{"compound": "amorphous In-Ga-O with In:Ga = 1:2", "system": "O vacancy holding one H (charge 0; as H on metal; the missing O was bonded to 2 In and 2 Ga; nearest metals Ga at 1.8 Å, In at 2.0 Å, In at 2.3 Å, Ga at 2.5 Å and Ga at 3.7 Å)", "method": "r²SCAN", "remark": "not checked against measurements; a learned potential made the glass; it may ionize in a larger cell; this form is never the stable one in HSE06", "standard deviation of the whole ESR pattern from In, Ga and H hyperfine splittings [mT]": 153.3, "standard deviation of the whole ESR pattern from In, Ga and H hyperfine splittings (without the nucleus that adds most) [mT]": 32.4, "participation ratio of the spin (as a share of a cell of about 180 atoms)": 0.022}
{"compound": "amorphous Ga-Zn-O with Ga:Zn = 5:1", "system": "O vacancy holding one H (charge 0; as H on metal; the missing O was bonded to 2 Ga and 1 Zn; nearest metals Ga at 1.8 Å, Zn at 2.0 Å, Ga at 2.2 Å, Ga at 2.6 Å and Ga at 2.8 Å)", "method": "LAK on r2SCAN geometries", "remark": "not checked against measurements; a learned potential made the glass; it may ionize in a larger cell; this form is never the stable one in HSE06", "standard deviation of the whole ESR pattern from In, Ga and H hyperfine splittings [mT]": 73.7, "standard deviation of the whole ESR pattern from In, Ga and H hyperfine splittings (without the nucleus that adds most) [mT]": 17.5, "participation ratio of the spin (as a share of a cell of about 170 atoms)": 0.042}
{"compound": "amorphous In-Ga-Zn oxide (In:Ga:Zn = 1:4:1)", "system": "O vacancy with one H 2.2 Å away (charge 0; as H on metal; the missing O was bonded to 3 Ga; the metals nearest to the vacant site are Ga at 1.6 Å, Ga at 1.7 Å, Ga at 2.4 Å, Ga at 3.7 Å and Ga at 3.7 Å)", "method": "r²SCAN", "remark": "not checked against measurements; a learned potential made the glass; this form is never the stable one in HSE06", "standard deviation of the whole ESR pattern from In, Ga and H hyperfine splittings [mT]": 66.0, "standard deviation of the whole ESR pattern from In, Ga and H hyperfine splittings (without the nucleus that adds most) [mT]": 13.5, "participation ratio of the spin (as a share of a cell of about 170 atoms)": 0.030}
{"compound": "low-density a-InGaZnO4 (ρ = 5.53 g/cm³)", "system": "O vacancy with one H 2.6 Å away (charge 0; as H on metal; the missing O was bonded to 4 In; the metals nearest to the vacant site are In at 2.1 Å, In at 2.2 Å, In at 2.6 Å, In at 2.7 Å and Ga at 3.6 Å)", "method": "HSE06 on r2SCAN geometries", "remark": "not checked against measurements; a learned potential made the glass; this form is never the stable one in HSE06", "standard deviation of the whole ESR pattern from In, Ga and H hyperfine splittings [mT]": 302.3, "standard deviation of the whole ESR pattern from In, Ga and H hyperfine splittings (without the nucleus that adds most) [mT]": 66.7, "participation ratio of the spin (as a share of a cell of about 170 atoms)": 0.038}
{"compound": "amorphous Ga-Zn-O with Ga:Zn = 1:5", "system": "O vacancy with one H 3.4 Å away (charge 0; as H on metal; the missing O was bonded to 1 Ga and 3 Zn; the metals nearest to the vacant site are Ga at 1.6 Å, Zn at 1.9 Å, Zn at 2.4 Å, Zn at 2.5 Å and Zn at 3.3 Å)", "method": "r²SCAN", "remark": "not checked against measurements; a learned potential made the glass; the structure isn't a minimum in HSE06; this form is never the stable one in HSE06", "standard deviation of the whole ESR pattern from In, Ga and H hyperfine splittings [mT]": 48.8, "standard deviation of the whole ESR pattern from In, Ga and H hyperfine splittings (without the nucleus that adds most) [mT]": 0.2, "participation ratio of the spin (as a share of a cell of about 150 atoms)": 0.054}
{"compound": "In-Ga-Zn oxide (amorphous, 3:2:1 metal atomic ratio)", "system": "O vacancy with one H 3.4 Å away (charge 0; as H on metal; the missing O was bonded to 1 Ga and 3 Zn; the metals nearest to the vacant site are Zn at 1.7 Å, Ga at 1.8 Å, Zn at 2.0 Å, In at 3.2 Å and Ga at 3.5 Å)", "method": "r²SCAN", "remark": "not checked against measurements; a learned potential made the glass; this form is never the stable one in HSE06", "standard deviation of the whole ESR pattern from In, Ga and H hyperfine splittings [mT]": 64.7, "standard deviation of the whole ESR pattern from In, Ga and H hyperfine splittings (without the nucleus that adds most) [mT]": 7.4, "participation ratio of the spin (as a share of a cell of about 170 atoms)": 0.042}
{"compound": "amorphous In-Zn-O with In:Zn = 1:1", "system": "O vacancy holding one H (charge 0; as H on metal; the missing O was bonded to 1 In and 2 Zn; nearest metals Zn at 1.6 Å, In at 2.1 Å, Zn at 2.3 Å, In at 2.9 Å and Zn at 3.4 Å)", "method": "HSE06 on r2SCAN geometries", "remark": "not checked against measurements; a learned potential made the glass; this form is never the stable one in HSE06", "standard deviation of the whole ESR pattern from In, Ga and H hyperfine splittings [mT]": 301.8, "standard deviation of the whole ESR pattern from In, Ga and H hyperfine splittings (without the nucleus that adds most) [mT]": 22.2, "participation ratio of the spin (as a share of a cell of about 160 atoms)": 0.045}
{"compound": "amorphous Ga-Zn-O with Ga:Zn = 2:1", "system": "O vacancy holding one H (charge 0; as H on metal; the missing O was bonded to 2 Ga and 1 Zn; nearest metals Ga at 1.8 Å, Ga at 1.9 Å, Zn at 3.3 Å, Ga at 3.3 Å and Ga at 3.3 Å)", "method": "HSE06 on r2SCAN geometries", "remark": "not checked against measurements; a learned potential made the glass; the structure isn't a minimum in HSE06; it may ionize in a larger cell; this form is never the stable one in HSE06", "standard deviation of the whole ESR pattern from In, Ga and H hyperfine splittings [mT]": 133.8, "standard deviation of the whole ESR pattern from In, Ga and H hyperfine splittings (without the nucleus that adds most) [mT]": 2.1, "participation ratio of the spin (as a share of a cell of about 170 atoms)": 0.022}